First-principles data

ordered AlP0.6As0.4 in C2 / AM05 / E_form: -0.48 eV per atom
ZnCd2S3 in Imm2 / LDA / E_form: -0.75 eV per atom
AgCu in P-3m1 / r²SCAN+SOC / E_form: 0.12 eV per atom
GeSb4Se7 in P-3m1 / rVV10 / E_form: -0.26 eV per atom
HfTiCN in P4mm / SOGGA / E_form: -1.45 eV per atom
Cu2PtIr in P4mm / revTPSS / E_form: 0.05 eV per atom
ordered Mg0.25Cd0.75S0.5Se0.5 in R3m / AM05 (remark: doubtful: it includes the strain energy of another functional's geometry) / E_form: -0.65 eV per atom
Ti2Se in P63/mmc / BEEF-vdW / E_form: -0.66 eV per atom
FeLiF4 in I-4 / PBEsol / E_form: -2.33 eV per atom
Pt5Ag3 in Amm2 / HSE06 / E_form: 0.03 eV per atom
RhMnTiSi in F-43m / PBEsol / E_form: -0.81 eV per atom
LaCu2B2C in I4/mmm / r²SCAN+SOC / E_form: -0.29 eV per atom
Cs2Na3H5 in C2/m / r²SCAN+D4 (remark: doubtful: it includes the strain energy of another functional's geometry) / E_form: -0.28 eV per atom
Au2TiSe3 in Imm2 / MACE-MPA-0 (machine-learned potential) / E_form: -0.41 eV per atom
AuAgNa2S2 in P-6m2 / HSE06 / E_form: -0.62 eV per atom
LaAcCs2S3O in Pm / MACE-MPA-0+D3(BJ) (machine-learned potential) / E_form: -2.08 eV per atom
HfNb3S8 in C2/m / r2SCAN (remark: doubtful: it includes the strain energy of another functional's geometry) / E_form: -1.32 eV per atom
Cs2SrSnCl6 in Fm-3m / r2SCAN / E_form: -2.10 eV per atom
SnAlNaSe4 in I-4 / PBEsol / E_form: -0.70 eV per atom
SrCa2Al in P4/mmm / PET-OMat-S (machine-learned potential) / E_form: -0.08 eV per atom
AlGa3N3As in Pm / SOGGA11 / E_form: -0.27 eV per atom
NaC2O2 in C2/m / PBEsol / E_form: -1.03 eV per atom
TiNiB4 in Cmmm / WC (remark: doubtful: it includes the strain energy of another functional's geometry) / E_form: -0.48 eV per atom
ordered Si0.5Ge0.5 in Pmma / PBEsol / E_form: 0.01 eV per atom